According to PW6B95-D3(BJ)//ωB97X-D3(BJ), the abstraction reaction B(CH3)3 + Cl → B(CH2)(CH3)2 + HCl in the gas phase has a reaction enthalpy ΔHr (298 K) of -30.1 kJ/mol.
According to HSE06 on r2SCAN geometries, a Zn atom (bonded to 4 O; 3.74 Å from the defect) at an O vacancy holding one H (charge +1; as H on metal; the missing O was bonded to 2 Ga and 1 Zn; nearest metals Zn at 1.9 Å, Ga at 2.0 Å, Ga at 2.4 Å, Zn at 3.2 Å and Ga at 3.3 Å) in non-crystalline Ga-Zn oxide of metal composition Ga:Zn = 1:2 (remark: such values missed their lab check; a learned potential made the glass) has a ⁶⁷Zn quadrupole coupling constant (C_Q) of 31.8 MHz.
According to r2SCAN, an ordered alloy with C substituting for 1 of 8 As atoms in gallium(III) arsenide (space group F-43m) (Ga8As7C (F-43m), uncharged cell) (remark: good to about 1 Å³) has a ΔV per C atom vs. the undoped host of -26.3 Å^3.
At the LAK on r2SCAN geometries level, an O atom (bonded to 2 Ga and 1 Zn at 1.79 to 1.95 Å) in amorphous indium gallium zinc oxide with an atomic ratio of In:Ga:Zn = 1:3:6 (quenched structure 8, no defects) (remark: such values missed their lab check; a learned potential made the glass) shows a ¹⁷O C_Q of 3.60 MHz.
According to r2SCAN, an In atom (bonded to 6 O; 3.89 Å from the defect) at an O vacancy holding one H (charge +1; as H on metal; the missing O was bonded to 2 Ga and 1 Zn; nearest metals Ga at 1.7 Å, Zn at 2.2 Å, Ga at 2.2 Å, Zn at 2.8 Å and Ga at 3.2 Å) in amorphous In-Ga-Zn oxide (In:Ga:Zn = 2:3:1) (remark: such values missed their lab check, which had only other elements; a learned potential made the glass; includes a lasting rearrangement of the glass) has an indium-115 quadrupolar coupling C_Q of 127 MHz and a quadrupolar asymmetry of 0.75.
According to transition-state theory on RPBE with PBEsol's prefactor, a single Rh adatom on Rh(111) with Mn in a quarter of its top layer (remark: not checked against measurements; the program warned about an electronic state; the added element's arrangement is assumed; only a scale, as the barrier is under 3 kT) has a site-to-site jump frequency per path along the easiest direction at 400 °C of 1e+11 s⁻¹.
According to HSE06-D3(BJ)//r2SCAN+rVV10, the etch step (*N)2(*NH)SiF + HF(g) → (*N)2SiF2···*NH2 (HF adding across the Si-N back bond (to *NH); biaxially strained by -4%) on β-phase Si3N4 (0001) surface functionalized with NH2 at 6.0 groups/nm² and NH at 6.0 groups/nm² (1.38 nm² surface cell) (remark: not checked against measurements) has a reactant adsorption energy (negative if bound) of -0.83 eV.
According to r2SCAN, Si3Ge (P-4m2) with Mg on 6.25% of the Ge sites (7.5×10²⁰ cm⁻³) (ordered alloy, periodic array of neutral dopants, at the undoped r2SCAN lattice, no spin-orbit coupling) (remark: not checked against measurements) has a calculated host bandgap before doping of 0.553 eV.
At the DD-PBE0 on HSE06 geometries level, the Al-Na pair (Al_Si–Na_i) in alpha-quartz silicon dioxide (charge -1, spin 1/2, about C1 symmetry, nucleus: Na with 6 O at 2.19 to 2.43 Å, part of the defect, 2.7 Å from the atom with the most spin) (remark: this charge is never the stable one; the isotropic part lacks core polarization) shows an a_iso(²³Na) of 6.37 MHz and a b(²³Na) [A∥ = a + 2b] of 0.46 MHz.
According to HSE06 on r2SCAN geometries, an In atom (bonded to 6 O; 3.56 Å from the defect) at interstitial H (charge -1; as a hydroxyl; nearest metals Ga at 2.3 Å, Ga at 2.5 Å, In at 2.5 Å, In at 3.2 Å and In at 3.2 Å) in non-crystalline In-Ga oxide of metal composition In:Ga = 1:1 (remark: such values missed their lab check, which had only other elements; a learned potential made the glass; metals trap two of the electrons, and in HSE06 such forms are almost never as stable as charge +1; includes a lasting rearrangement of the glass) has an indium-115 quadrupolar coupling C_Q of -301 MHz.
According to HSE06, the Sc-vacancy pair (Sc_Zr–Vac_O) in monoclinic zirconium dioxide (space group P21/c) (charge 0, spin 1/2, on the O site with 3 Zr at a mean 2.09 Å, about C1 symmetry, nucleus: Zr with 6 O at 2.04 to 2.26 Å, 3.45 Å from the atom with the most spin) (remark: not checked against measurements) has a quadrupole interaction constant eQV_zz/h for zirconium-91 of -43.4 MHz and a η_EFG of 0.81.
According to r2SCAN+rVV10, a polar o-phase (Pca21) Hf0.5Zr0.5O2 (011) film with 8 layers of metal ions and vacuum on both sides (polar axis: c, ordering: alternate Hf and Zr planes, adsorbate loading per face: 3 HCl per 37 Å²) (remark: not checked against measurements; the bare film is only metastable; it may have no barrier to the lower form; some molecules are loosely bound and turn easily; sensitive to the arrangement of H; only metastable) has an ionization potential change ΔI compared with the bare slab (bulk valence band top to vacuum level, both faces averaged) of 1.89 eV.
According to RPBE-D3//r2SCAN+rVV10, MeOH adsorbed on AlN(10-10), with one NH2 on each top Al and one H on each top N (1.08 intact molecules per nm²) (remark: not checked against measurements) has an adsorption energy (negative if bound) of -0.54 eV.
At the r2SCAN+rVV10 level, the band of the bend of OH bonded to two Zn (mixed with the twist of SiH2 bonded to two O; one mode per cell) at the reacting site after the step O-H* + O-SiH2(NHtBu)* → (O)2SiH2* + tBuNH2 (earlier: SiH2(NHtBu)2 binds at O-H and loses NHtBu as tBuNH2) on amorphous InGaZnO4 with 6.9 OH per nm² (1.2 nm² cell) (remark: one small patch, and a learned potential made the glass; the product may have lower forms) shows a relative weight of the specified vibration in the band of 52 %.
At the r2SCAN+rVV10 level, layered hexagonal (held flat) GaN with Lu on 33.3% of the cation sites (clamped to the wurtzite phase's (0001) plane at -1% biaxial strain, one quasi-random Ga32Lu16N48 cell) shows a V per cation of 24.62 Å^3, a c-to-a ratio of 1.548 and a mean in-plane stress (tensile positive) of -20.2 GPa.
According to rev-vdW-DF2, SiH2Cl2 adsorbed on Si-terminated MnP-structured RhSi(011) (b < a < c) precovered with 20.2 Rh nm⁻² (surface cell area 1.58 nm²) (remark: an adsorbed state may be short-lived; it may split as it lands) has a nearest surface Rh distance from adsorbate Cl of 2.45 Å, a r(Cl–Si) within the adsorbate of 2.09 Å and a r(Si–H) within the adsorbate of 1.48 Å.